clean Pt(111) single-crystal surface, ordered monolayer of the phosphonic acid C7H9O3P (R-PO(OH)2 → RPO3H* + ½ H2, R = benzyl), 4.28 molecules per nm², 2 per cell | rev-vdW-DF2 | average number of molecule–surface bonds 2 per molecule | average O–Pt bond length (molecule–surface) 2.17 angstrom
wurtzite AlN (P63mc), Zn on Al's site next to a vacancy of N, net spin 1 μB at charge +1 and 0 μB at charge 0 | DD-r2SCAN + one-dimensional multiphonon theory with HSE06 coupling (remark: from an extrapolated curve; depends on where the coupling is taken; such values missed their lab check badly, and real capture can be far faster) | σ_p (direct multiphonon, 300 K, q = 0) 5.4e-18 cm²